According to r²SCAN, an In atom (bonded to 5 O; 3.26 Å from the defect) at interstitial H (charge -1; as a hydroxyl; nearest metals Zn at 2.4 Å, Ga at 2.4 Å, In at 2.6 Å, In at 2.8 Å and Zn at 3.0 Å) in amorphous mixed oxide of indium, gallium and zinc in the atomic proportions 2:1:3 (remark: not checked against measurements; a learned potential made the glass; metals trap two of the electrons, and in HSE06 such forms are almost never as stable as charge +1; without the cell's charged background, about 0.2 eV higher per unit of positive charge; with the core hole its sign may differ) has an initial-state In 1s core-level binding energy shift relative to the In average in the defect-free film of 0.27 eV and a defect-induced initial-state shift in the In 1s binding energy of the same atom of 0.22 eV.

At the ωB97X-D3(BJ) level, the reactant complex (RC) of the protolysis Al(C2H5)(CH3O)2(g) + CH3OH(g) → Al(CH3O)3(g) + C2H6(g) (singlet) shows a H-C bond distance (bond that forms during the reaction) of 3.68 angstrom and a Mayer bond order of the new H–C bond made by the reaction of 0.00.